DFT results

r²SCAN gives Al3GaS2SeTe (Pm) a polycrystalline shear wave velocity of 2.293 km s⁻¹ and a Debye temperature from elastic constants of 256.9 K.
HSE predicts that the (0001) surface plane of Cu2IrMg4 (R-3m) (21.1 Å thick) has a theoretical energy gap of 0.00 eV.
PBEsol+DMFT predicts that Al3GaRh4 (P4/mmm) has a max. long-lived d moment (PM state) of 0.043 Bohr magnetons, a maximum instantaneous local moment of a d shell of 1.131 Bohr magnetons and a quasiparticle mass renormalization of 1.077.
r²SCAN gives a neutral Ni interstitial (Ni_i) in F6Fr2KNi (I4/mmm) (30-site supercell) (remark: doubtful: the moment doesn't fit the electron count, so bands are partly filled on this k-mesh) a total magnetic moment per cell of 6.755 Bohr magnetons and a largest local magnetic moment (spin contribution) of 1.756 Bohr magnetons.
DD-RSH-CAM gives a substitutional Ga impurity at the Al site (GaAl) in AlHO3Sr2 (I4mm) (substituted fraction x = 1/9) a theoretical maximum bandgap in the neighbourhood of the Fermi energy of 6.936 eV and a theoretical HOMO-LUMO energy gap ΔEHL of 6.936 eV.
SG4 predicts that the (010) surface plane of Al5LaNi2 (Immm) (10.5 Å thick) has a N(E) within ~0.2 eV of EF of 0.436 states/eV per atom.
DFT-LDA predicts that the (110) surface plane of AgITe (C2/m) (11.7 Å thick) (remark: doubtful: it includes the strain energy of another functional's geometry) has an E_surf of 0.43 J m-2.
HSE gives the (010) surface plane of CdMgSSe (Cm) (10.4 Å thick) an E_surf of 0.40 J m-2.
HSE gives Ti5SiO12 (P1) a theoretical energy gap of 5.14 eV.
r2SCAN+D3(BJ) gives a neutral S vacancy (VS) (site 5 of 9) in Hf3S9SeZr2 (P3m1) (45-site supercell) an avg. 1NN radial relaxation around the defect (+ outward, − inward) of 0.343 Å and a maximum atomic displacement in the host lattice of 0.358 Å.
GGA-PBEsol predicts that Pd2PuSi2 (I4/mmm) (remark: not the ground state) has a lattice parameter a of 4.041 Å, a c-axis lattice parameter of 10.17 Å, a volumetric mass density of 10.26 g/cm³, an average nearest-neighbor distance of 2.522 Å and a shortest interatomic contact of 2.313 Å.
r²SCAN gives the (100) surface of La2Rh2Pd (P4/mbm) (3.7 Å film) a N(E) within ~0.2 eV of EF of 0.504 states/eV per atom.
r²SCAN gives the (111) surface plane of In2NNi6 (Fm-3m) (8.7 Å thick) an average nearest-neighbor distance of 2.056 Å, a slab thickness between the outermost nuclei of 7.240 Å and a shortest interatomic contact of 1.842 Å.
v2-sregTM predicts that a thin film exposing the (010) face of InPt2Y (with a thickness of about 9 Å, orientation given in the ordered crystal's own axes) has an E_vac − EF of 4.21 eV.
HSE12s gives a neutral Ba vacancy (VBa) (site 1 of 2) in Ba3Fe2O9Sc (P-3m1) (30-site supercell) a total magnetic moment per cell of 18 Bohr magnetons and a largest local magnetic moment (spin contribution) of 3.857 Bohr magnetons.
rVV10 predicts that a substitutional S impurity at the I site (SI) in BeI4Zn (C2) (substituted fraction x = 1/24) (remark: doubtful: it relaxed to a cell whose proportions differ from the given one's by over 8%) has a total magnetic moment per cell of 1 Bohr magnetons and a largest local magnetic moment (spin contribution) of 0.363 Bohr magnetons.